Simulation summary

1. SiClI₂ adspecies on the Si termination of CoSi₂(111): rev-vdW-DF2 shortest adsorbate-to-substrate Si–Co bond distance 2.25 angstrom, shortest bond from adsorbate Si to surface Si 2.87 angstrom, intra-adsorbate Cl–Si bond length 2.11 angstrom, longest intra-adsorbate Si-I bond length 2.56 angstrom